crystal & symmetry & case & method & theoretical Eg [eV] & experimental value \\
\hline
TiAl2Ru3 & P4/mmm, #123 & - & DFT (PBEsol) & 0.0 & - \\
Mg4NiAg3Sb4 & P-43m, #215 & - & DFT (PBEsol) & 0.0 & - \\
D022 NbAl3 & - & under 5 GPa & DFT (PBE) & 0.0 & NbAl3 (tI8 (Al3Ti type), I4/mmm) at ambient pressure: band gap 0 eV (a metal, no gap) \\
LuBi2O4I & P4/mmm, #123 & - & DFT (PBE) & 1.6 & - \\
Cu2ZnGeS4 & I-42m & on the lattice of Cu2ZnGeSe4 & DFT (LDA) & 0.0 & unstrained Cu2ZnGeS4 (stannite, I-42m): band gap 2.25 eV (300 K, direct) \\
Ga3AlN4 & P3m1, #156 & - & r2SCANh & 3.5 & Al0.25Ga0.75N (alloy, amorphous): optical gap 4.1 eV (film, from transmission cutoff near 300 nm, UV-visible transmission) \\
CdAs2 & I4_122, #98 & (001) in-plane biaxial strain of -1.6% & PBE+D3 & 0.0 & unstrained CdAs2 (tetragonal, I4122): band gap 1.0 eV \\
W2RuCu & I4/mmm, #139 & cell parameters taken from Ta2RuCu & DFT (r2SCAN) & 0.0 & - \\